Computed values

Q: What does r²SCAN give for ordered Sr<sub>1.5</sub>Ca<sub>0.5</sub>Bi (space group Immm)?
A: The bulk modulus is 30 GPa.